HISS + transition-state theory with r2SCAN prefactors gives an O vacancy holding one H in amorphous Ga-Zn oxide (Ga:Zn = 2:1) (mean over sites) (remark: a learned potential made the glass; not checked against measurements) a log10 of the lowest-barrier hop's rate per second (charge +1, H moves among the metals, at 100 °C) of -14.4, a log10 of the lowest-barrier hop's rate per second (charge +1, H moves among the metals, at 250 °C) of -6.5 and a log10 of the lowest-barrier hop's rate per second (charge +1, H moves among the metals, at 400 °C) of -2.1.

HSE06 (relaxed in HSE06) + transition-state theory with r2SCAN prefactors gives an interstitial O2 molecule in amorphous InGaZnO4 (cooled at 270 K/ps) (mean over sites beside voids) (remark: a learned potential made the glass; not checked against measurements; it may sooner change its charge at most sites; a lower hop is often missed; one hop doesn't show how mobile it is) a log10 of the lowest-barrier hop's rate per second (charge 0, O2 moves to another place, at 100 °C) of -9.7, a log10 of the lowest-barrier hop's rate per second (charge 0, O2 moves to another place, at 250 °C) of -3.5 and a log10 of the lowest-barrier hop's rate per second (charge 0, O2 moves to another place, at 400 °C) of -0.1.

DD-PBE0 + transition-state theory with r2SCAN prefactors gives H at an interstitial site in amorphous In-Sc oxide (In:Sc = 5:1 at. ratio) (averaged across sites) (remark: a learned potential made the glass; not checked against measurements; in r2SCAN it would probably ionise first at some sites) a log10 of the lowest-barrier hop's rate per second (charge -1, H moves among the metals, at 100 °C) of 2.5, a log10 of the lowest-barrier hop's rate per second (charge -1, H moves among the metals, at 250 °C) of 5.5 and a log10 of the lowest-barrier hop's rate per second (charge -1, H moves among the metals, at 400 °C) of 7.2.

DD-PBE0 + transition-state theory with r2SCAN prefactors predicts that H at an interstitial site in amorphous In-Ta oxide (In:Ta = 5:1 at. ratio) (averaged across sites) (remark: a learned potential made the glass; not checked against measurements) has a log10 of the lowest-barrier hop's rate per second (charge +1, the proton moves to another O, at 100 °C) of 5.5 and a log10 of the lowest-barrier hop's rate per second (charge +1, the proton moves to another O, at 250 °C) of 7.6.

HSE06 (relaxed in HSE06) + transition-state theory with r2SCAN prefactors gives F on O's site in amorphous Ga-Zn oxide (Ga:Zn = 1:5) (mean over sites) (remark: a learned potential made the glass; not checked against measurements; a lower hop is often missed; one hop doesn't show how mobile it is) a log10 of the lowest-barrier hop's rate per second (charge +1, F moves to another place, at 100 °C) of -5.1, a log10 of the lowest-barrier hop's rate per second (charge +1, F moves to another place, at 250 °C) of 0.1 and a log10 of the lowest-barrier hop's rate per second (charge +1, F moves to another place, at 400 °C) of 3.1.

DD-PBE0 + transition-state theory with r2SCAN prefactors gives oxygen vacancy in amorphous gallium–zinc oxide (Ga:Zn atomic ratio 1:1) (averaged across sites) (remark: a learned potential made the glass; not checked against measurements; leaves out hops that are too fast for the theory, which lowers the mean) a log10 of the lowest-barrier hop's rate per second (charge +2, the vacancy moves, at 250 °C) of 4.8 and a log10 of the lowest-barrier hop's rate per second (charge +2, the vacancy moves, at 400 °C) of 6.6.

HISS + transition-state theory with r2SCAN prefactors gives interstitial O in amorphous In-Ga-Zn oxide (In:Ga:Zn = 1:4:1) (mean over sites) (remark: a learned potential made the glass; not checked against measurements; it may sooner change its charge at some sites; a lower hop is often missed; leaves out hops that are too fast for the theory, which lowers the mean) a log10 of the lowest-barrier hop's rate per second (charge -2, the spare oxide ion moves on, at 100 °C) of -1.3, a log10 of the lowest-barrier hop's rate per second (charge -2, the spare oxide ion moves on, at 250 °C) of 2.7 and a log10 of the lowest-barrier hop's rate per second (charge -2, the spare oxide ion moves on, at 400 °C) of 5.0.

HSE06 + transition-state theory with r2SCAN prefactors predicts that interstitial H in amorphous In-Sn-Zn oxide (In:Sn:Zn = 3:1:2) (mean over sites) (remark: a learned potential made the glass; not checked against measurements) has a log10 of the lowest-barrier hop's rate per second (charge +1, the proton moves to another O, at 100 °C) of 5.8, a log10 of the lowest-barrier hop's rate per second (charge +1, the proton moves to another O, at 250 °C) of 7.8 and a log10 of the lowest-barrier hop's rate per second (charge +1, the proton moves to another O, at 400 °C) of 9.0.

HISS + transition-state theory with r2SCAN prefactors predicts that a substitutional fluorine impurity (F_O) in amorphous In-Ga-Zn-O of composition In:Ga:Zn = 3:2:1 (averaged across sites) (remark: a learned potential made the glass; not checked against measurements; a lower hop is often missed; one hop doesn't show how mobile it is) has a log10 of the lowest-barrier hop's rate per second (charge +1, F moves to another place, at 100 °C) of -8.1, a log10 of the lowest-barrier hop's rate per second (charge +1, F moves to another place, at 250 °C) of -2.0 and a log10 of the lowest-barrier hop's rate per second (charge +1, F moves to another place, at 400 °C) of 1.3.

HISS + transition-state theory with r2SCAN prefactors gives one H atom captured in an O vacancy in a-InGaZnO_x (In:Ga:Zn = 2:1:1) (averaged across sites) (remark: a learned potential made the glass; not checked against measurements) a log10 of the lowest-barrier hop's rate per second (charge +1, from H on metal to a hydroxyl, at 250 °C) of -0.2.

HSE06 + transition-state theory with r2SCAN prefactors predicts that F on O's site in amorphous Ga-Zn oxide (Ga:Zn = 1:2) (mean over sites) (remark: a learned potential made the glass; not checked against measurements; a lower hop is often missed; one hop doesn't show how mobile it is) has a log10 of the lowest-barrier hop's rate per second (charge +1, F moves to another place, at 100 °C) of -10.1, a log10 of the lowest-barrier hop's rate per second (charge +1, F moves to another place, at 250 °C) of -3.4 and a log10 of the lowest-barrier hop's rate per second (charge +1, F moves to another place, at 400 °C) of 0.3.

HSE06 + transition-state theory with r2SCAN prefactors gives an O vacancy in amorphous In-Si-Zn oxide (In:Si:Zn = 3:1:2) (mean over sites) (remark: a learned potential made the glass; not checked against measurements) a log10 of the lowest-barrier hop's rate per second (charge +2, the vacancy moves, at 100 °C) of 3.3, a log10 of the lowest-barrier hop's rate per second (charge +2, the vacancy moves, at 250 °C) of 6.2 and a log10 of the lowest-barrier hop's rate per second (charge +2, the vacancy moves, at 400 °C) of 7.7.

HSE06 + transition-state theory with r2SCAN prefactors predicts that H interstitial defect in amorphous SnO₂ (averaged across sites) (remark: a learned potential made the glass; not checked against measurements; only 4 of 18 sites gave a value; in r2SCAN it would probably ionise first at some sites; a larger cell would probably lower r2SCAN's barrier at some sites) has a log10 of the lowest-barrier hop's rate per second (charge -1, from H on metal to a hydroxyl, at 100 °C) of 4.2, a log10 of the lowest-barrier hop's rate per second (charge -1, from H on metal to a hydroxyl, at 250 °C) of 6.8 and a log10 of the lowest-barrier hop's rate per second (charge -1, from H on metal to a hydroxyl, at 400 °C) of 8.3.

HSE06 (relaxed in HSE06) + transition-state theory with r2SCAN prefactors predicts that interstitial H in amorphous In-Ga oxide (In:Ga = 2:1) (mean over sites) (remark: a learned potential made the glass; not checked against measurements; in r2SCAN it would probably ionise first at some sites; leaves out hops that are too fast for the theory, which lowers the mean) has a log10 of the lowest-barrier hop's rate per second (charge -1, H moves among the metals, at 400 °C) of 7.2.

r2SCAN + transition-state theory predicts that an H-occupied O vacancy in amorphous Sn-Zn oxide with Sn:Zn = 2:1 (averaged across sites) (remark: a learned potential made the glass; not checked against measurements; in r2SCAN it would probably ionise first at some sites) has a log10 of the lowest-barrier hop's rate per second (charge +1, from H on metal to a hydroxyl, at 100 °C) of 0.0, a log10 of the lowest-barrier hop's rate per second (charge +1, from H on metal to a hydroxyl, at 250 °C) of 3.8 and a log10 of the lowest-barrier hop's rate per second (charge +1, from H on metal to a hydroxyl, at 400 °C) of 6.0.

DD-PBE0 + transition-state theory with r2SCAN prefactors predicts that H at an interstitial site in amorphous In-Sn oxide (In:Sn = 5:1 at. ratio) (averaged across sites) (remark: a learned potential made the glass; not checked against measurements) has a log10 of the lowest-barrier hop's rate per second (charge +1, the proton moves to another O, at 100 °C) of 5.4, a log10 of the lowest-barrier hop's rate per second (charge +1, the proton moves to another O, at 250 °C) of 7.6 and a log10 of the lowest-barrier hop's rate per second (charge +1, the proton moves to another O, at 400 °C) of 8.7.

r2SCAN + transition-state theory predicts that the F-for-O substitution in amorphous In-Ga oxide with 3 In to every 1 Ga (averaged across sites) (remark: a learned potential made the glass; not checked against measurements; a lower hop is often missed; one hop doesn't show how mobile it is) has a log10 of the lowest-barrier hop's rate per second (charge +1, F moves to another place, at 100 °C) of -10.7, a log10 of the lowest-barrier hop's rate per second (charge +1, F moves to another place, at 250 °C) of -3.8 and a log10 of the lowest-barrier hop's rate per second (charge +1, F moves to another place, at 400 °C) of -0.1.

DD-PBE0 + transition-state theory with r2SCAN prefactors gives an interstitial N2 molecule in amorphous In-Ga-Zn oxide (In:Ga:Zn = 5:1:3) (mean over sites beside voids) (remark: a learned potential made the glass; not checked against measurements; a lower hop is often missed; one hop doesn't show how mobile it is) a log10 of the lowest-barrier hop's rate per second (charge 0, N2 moves to another place, at 100 °C) of -6.8, a log10 of the lowest-barrier hop's rate per second (charge 0, N2 moves to another place, at 250 °C) of -1.3 and a log10 of the lowest-barrier hop's rate per second (charge 0, N2 moves to another place, at 400 °C) of 1.7.

DD-PBE0 + transition-state theory with r2SCAN prefactors gives O interstitial defect in amorphous In₂O₃ (averaged across sites) (remark: a learned potential made the glass; not checked against measurements; it may sooner change its charge at most sites; a lower hop is often missed; leaves out hops that are too fast for the theory, which lowers the mean) a log10 of the lowest-barrier hop's rate per second (charge -2, the spare oxide ion moves on, at 100 °C) of 0.8, a log10 of the lowest-barrier hop's rate per second (charge -2, the spare oxide ion moves on, at 250 °C) of 4.3 and a log10 of the lowest-barrier hop's rate per second (charge -2, the spare oxide ion moves on, at 400 °C) of 6.3.